Computed values

Calculations on Al2Au2VNb (C2/m) with BEEF-vdW yield a magnetic moment per atom of 0.30 μB/atom.